Q: What does HSE06@PBE give for an AlIn2N3(010) slab (space group Imm2) (20.3 Å thick film)?
A: The computed smallest valence-to-conduction band gap at the same k-point is 1.603 eV.